{"formula": "orthorhombic MgCaBaTe3", "sg": "Pnma", "xc": "r²SCAN with the gap of HSE06, with independent particles", "film extinction coefficient at 532 nm": 0.00, "optical constant n of the film at a wavelength of 532 nm": 2.66}
{"formula": "hexagonal ordered Ge0.125Si0.875C", "sg": "P6_3mc", "xc": "r²SCAN with the gap of HSE06, with independent particles", "film extinction coefficient at 532 nm": 0.00, "optical constant n of the film at a wavelength of 532 nm": 2.62}
{"formula": "rhombohedral Ta3TiAu3O11", "sg": "R-3c", "xc": "r²SCAN with the gap of HSE06, with independent particles", "film extinction coefficient at 532 nm": 0.22, "optical constant n of the film at a wavelength of 532 nm": 3.04}
{"formula": "orthorhombic TiHfZn2N4", "sg": "Pmn2_1", "xc": "r²SCAN with the gap of HSE06, with independent particles", "film extinction coefficient at 532 nm": 0.00, "optical constant n of the film at a wavelength of 532 nm": 2.61}
{"formula": "SrLaTiTaO4N2", "sg": "P1", "xc": "r²SCAN with the gap of HSE06, with independent particles", "film extinction coefficient at 532 nm": 0.00, "optical constant n of the film at a wavelength of 532 nm": 2.75}